crystal & space group & method & remark & ΔH$_{mix}$ relative to YAuAgAl (F$\bar{4}$3m) and YAuAgGa (F$\bar{4}$3m) [meV per atom] \\
\hline
Y3Au3Ag3AlGa2 & Imm2 & PBEsol & doubtful: the cell and its end members may not have kept one structure & -5.435 \\